With r²SCAN+rVV10, we obtain for rearranged bare monoclinic HfO2(001) after adsorption of 0.9 HBr/nm² (surface area of 1.05 nm² per cell) a ⟨q_Bader⟩, added H, CN_O = 1 of 0.61 e and a d(H-O), mean for added H bonded to 1 O of 0.962 Å.

Calculations on the β-Si3N4(0001) surface with NH2 and NH densities of 6.0 and 6.0 per nm², after 5.3 HCl per nm² were adsorbed (surface area of 1.50 nm² per cell) with r²SCAN+rVV10 yield a mean Bader charge (added Cl held by hydrogen bonds alone) of -0.77 e.

With r²SCAN+rVV10, we obtain for the clean Cu(111) surface after uptake of 1.5 S atoms/nm² (surface area of 0.66 nm² per cell) a mean q_Bader of added S (fcc hollow, bonded to 3 Cu) of -0.63 e and a mean S–Cu bond distance for S adsorbed in an fcc hollow and coordinated to 3 Cu of 2.206 Å.

With r²SCAN+rVV10, we obtain for a rearranged form of fluorinated wurtzite ZnO(10-10), with F, after adsorbing 4.5 HF per nm² (1.34 nm² cell) (remark: a rebuilt layer, which a real surface needn't reach) a ⟨q_Bader⟩, added H, CN_O = 1 of 0.62 e and a d(H-O), mean for added H bonded to 1 O of 0.968 Å.